BiGe3Sc8Te4 [R-3m, rhombohedral], Si substitutional on Ge (Si(Ge)), 1 out of 6 by HSE06 → substitution energy 0.36 eV
Zr3Pt4Sb4 [I-42m], neutral Sb vacancy (8-fold site), 33-atom cell, from the pure elements by PBEsol → formation enthalpy 4.68 eV
Fr2LiNaTe2 [P-4m2, tetragonal] by r2SCAN → mean atomic volume 39.5 Å³ per atom
As2BaPt2 [I4/mmm, tetragonal], neutral Pt vacancy defect (Vac(Pt)) (4-fold site), 30-atom cell, μi = μi(pure element) by r2SCAN+SOC (remark: doubtful: it includes the strain energy of another functional's geometry) → formation enthalpy -0.21 eV
Ni2Cu3Ag3Al2 [Pm] by PBEsol → net magnetization 0.03 μ_B/atom
antifluorite CMg2, (111) face, 15.7 Å thick film by PET-OMAD-S (machine-learned potential) → E_surf 0.93 J/m2
γ′-AlNi3, Au substitutional on Al (Au(Al)), 1 out of 8 by r2SCAN+rVV10 → substitution energy 2.68 eV
MgMnP [P4/nmm, tetragonal], (100) face, 5.6 Å thick film by HSE06 (remark: doubtful) → WF 4.16 eV
SnTe2 [Pa-3, cubic] by PBEsol → mean atomic volume 34.8 Å³ per atom
Al2BaSn2 [P4/nmm, tetragonal], neutral Ba vacancy defect (Vac(Ba)), 30-atom cell, μi = μi(pure element) by PBEsol → formation enthalpy 2.73 eV
CGe11 [C2, monoclinic], neutral Ge vacancy defect (Vac(Ge)) (site 4 of 6), 24-atom host supercell, Ge-rich regime by r2SCAN → formation enthalpy 1.64 eV
O4PtSn [C2/m, monoclinic], 2D sheet, 3-layer-thick film by HSE06+D3 → calculated E_gap 3.86 eV
AuCZr2 [Cmcm, orthorhombic], (100) face, 4.9 Å thick film by PBEsol → WF 3.66 eV
CoScSn4 [Fmmm, orthorhombic], neutral Sn vacancy defect (Vac(Sn)) (site 1 of 2), supercell of 24 atoms by PBEsol → mean density of states in a window of roughly ±0.4 eV centred on EF 0.608 states/eV per atom
Ba4Hf2ZrTiS12 [I4mm] by TM → formation enthalpy -1.93 eV atom⁻¹
CaNiRuSi2 [I-4m2, tetragonal], (100) face, 7.9 Å thick film by HSE06 (remark: doubtful: it includes the strain energy of another functional's geometry) → E_surf 1.79 J/m2
Ir2Ni3Pt2 [C2/m, monoclinic] by r2SCAN → mean atomic volume 13.2 Å³ per atom
InN2Y3 [P63/mmc, hexagonal], Bi substitutional on Y (Bi(Y)) (3-fold site), 1 out of 18 by PBEsol → mean density of states in a window of roughly ±0.4 eV centred on EF 0.370 states/eV per atom
NiSi2Sr [R-3m, rhombohedral], In substitutional on Si (In(Si)), 1 out of 16 by PBEsol → substitution energy 1.15 eV
FeMnNi2 [P4/mmm, tetragonal], Zn substitutional on Ni (Zn(Ni)), 1 out of 16 by r2SCAN → mean density of states in a window of roughly ±0.4 eV centred on EF 0.626 states/eV per atom, net spin magnetisation per cell 0.000 μB, maximum local spin moment 3.422 μB
TiSn3S6Te2 [P3m1], neutral S vacancy (site 5 of 6), 36-atom cell, from the pure elements by r2SCAN+D3(BJ) → formation enthalpy 1.90 eV
InPd2Ti [P63/mmc, hexagonal], (10-10) face, 7.6 Å thick film by r2SCAN → WF 4.44 eV
NbSi3Ta3 [Cmcm, orthorhombic] by r2SCAN → mean atomic volume 15.9 Å³ per atom
FeMn2O6W [R3, rhombohedral], neutral antisite Mn on the W sublattice (Mn(W)), 40-atom cell, μi = μi(pure element) by r2SCAN (remark: doubtful: the reference from which the result counts may be unsound) → formation enthalpy 0.06 eV
Ge3N8SiSn2 [Pm, monoclinic], Sb substitutional on Sn (Sb(Sn)) (site 1 of 2), 1 out of 4 by PET-OMat-S (machine-learned potential) → substitution energy 1.44 eV
Al4Ni3Pt [I4/mmm, tetragonal], neutral antisite Al on the Pt sublattice (Al(Pt)), supercell of 32 atoms by rev-vdW-DF2 → mean density of states in a window of roughly ±0.4 eV centred on EF 0.368 states/eV per atom
Hf2ZrS4Se2, sheet by HSE06 (remark: doubtful) → ionisation energy 6.56 eV
Co4Ni3Cu3 [P3m1] by PBEsol → lattice parameter a 2.466 Å, lattice parameter c 20.28 Å
CoP2Ru [P21/m, monoclinic], (001) face, 11.5 Å thick film by HSE06 (remark: doubtful) → mean density of states in a window of roughly ±0.2 eV centred on EF 0.157 states/eV per atom
CdMgSe2 [Cm, monoclinic], (010) face, 10.6 Å thick film by r2SCAN+rVV10 → conduction band minimum below the vacuum level 3.83 eV
Ni2Si2TiW [P21/m, monoclinic], (010) face, 9.0 Å thick film by HISS → WF 4.74 eV
Au2BrI [P42cm, tetragonal], 2D sheet, 4-layer-thick film by TASK → hole effective mass (harmonic mean over directions) 0.468 mₑ